DFT results

1. BaSr2Ti3O9 (P-3m1): DFT-PBE unit-cell edge length a 5.621 Å, length of lattice vector c 6.876 Å